DFT results

With HSE06, we obtain for LiPN2 in P43212 a calculated band gap Eg of 5.84 eV.